Task: estimate the GGA-PBEsol result for CuSiAsS (R3m, #160).
Answer: bulk modulus B 87 GPa